Computed values

## SnGe3Te4 (space group Pmmm), at 2 GPa
r²SCAN results
volume per atom: 27.1 A^3/atom

## MnFe4Ni3 (space group Pmm2, no. 25)
MEAM (force field) results
volume per atom: 11.7 A^3/atom

## AuZn5 (space group Cmmm, no. 65)
r²SCAN results
volume per atom: 14.6 A^3/atom

## TaSiP (space group P4/nmm, no. 129)
r²SCAN results
volume per atom: 15.1 A^3/atom

## Mn2Co3Pt4Ni3 (space group P2/m, no. 10), +3% biaxial strain in the (001) plane
MACE-MPA-0 (machine-learned potential) results
volume per atom: 13.4 A^3/atom

## MgAu2F12 (space group P-4m2, no. 115)
rev-vdW-DF2 results
volume per atom: 15.9 A^3/atom

## GaIn3P3As (space group Pm)
SCAN+rVV10 results
volume per atom: 24.6 A^3/atom

## ordered Zn0.5Cd0.5Se2 (space group P21/c, no. 14)
GGA-PBEsol results
volume per atom: 22.1 A^3/atom

## PdPtB (space group P2/m, no. 10), +0.75% biaxial strain in the (001) plane
r²SCAN results
volume per atom: 13.0 A^3/atom

## Pb2ZnF6 (space group I4/mmm, no. 139)
DFT-LDA results
volume per atom: 12.9 A^3/atom

## Pt5Ag (space group P4/mmm, no. 123), +1.6% biaxial strain in the (100) plane
DFT-LDA results
volume per atom: 15.2 A^3/atom

## TiSiC2 (space group R3m)
rev-vdW-DF2 results
volume per atom: 10.9 A^3/atom